formula & system & method & remark & electrons donated by the defect to the electrode (Bader) & hydrogen Bader charge [e] \\
\hline
interstitial hydrogen in an amorphous HfO$_{2}$ stack between TiN(111) electrodes, enriched by 5.2 O per nm² & 0.9 Å from the outermost electrode layer at interface 1, areal density 8.6×10¹³ cm⁻² & HSE & one site in one model; run without spin & -0.28 & -0.66 \\